Computed values

Formula  Symmetry  System  Functional  Remark  Result
orthorhombic Mg-Sc-In compound MgSc$_{2}$In  Pmmm, orthorhombic  -  r2SCAN+SOC  -  volume per atom 22.6 Å³/atom
roterbärite (BiPdCuSe$_{3}$)  -  (010) facet, 7.9 Å film  HISS  -  electron affinity (EA) 5.03 eV
ScPdNi4  F-43m  Y substituting for Sc, 1 in 4  DFT-LDA  doubtful: it includes the strain energy of another functional's geometry  substitutional energy 0.39 eV
orthorhombic FeGeOSe  Pca2$_{1}$, orthorhombic  isolated sheet, 1 layer  PBEsol+DMFT  not the ground state  largest screened d-shell local moment in the paramagnetic phase 3.806 μB; max. d-shell μ$_{inst}$ 3.836 μB
W3P  C2  S substituting for P, 1 in 8  r2SCAN meta-GGA  -  lattice constant a 11.00 Å; b 9.786 Å; unit cell dimension c 4.827 Å; average distance from the dopant site to its 8 nearest neighbors 2.474 Å; per-atom volume change ΔV/V$_{0}$ -0.071 %
TlTaF6  Fm-3m  (110) surface, 10.0 Å film  DFT (PBEsol)  -  ionisation energy 8.05 eV
hexagonal ordered Hf$_{0.125}$Zr$_{0.875}$N  P$\bar{6}$m2, hexagonal  -  MACE-MPA-0 (machine-learned potential)  -  shear modulus (VRH average) 140.5 GPa; aggregate Young's modulus Y (VRH) 351.0 GPa; C$_{11}$ 437.9 GPa; C$_{12}$ 120.3 GPa; C$_{13}$ 125.2 GPa; C$_{33}$ 483.0 GPa
Sc3RuCo2Ga3  P31m  neutral Ga-on-Co antisite, 27-atom cell  PBEsol+DMFT  -  largest screened d-shell local moment in the paramagnetic phase 0.304 μB; max. d-shell μ$_{inst}$ 1.455 μB